When a Sb_{Mo} center (next to 3 S and 3 Se) in hexagonal NbMo3S4Se4 (#187) (Sb doping level: 8.33%) is calculated with r2SCAN+D3(BJ), the density of states within about 0.4 eV of the Fermi level is 0.279 states/eV per atom.

When a neutral V_{Rh} center in cubic RuRh3 (#221) (periodic cell with 32 atoms) is calculated with HSEsol, the density of states within about 0.4 eV of the Fermi level is 0.938 states/eV per atom.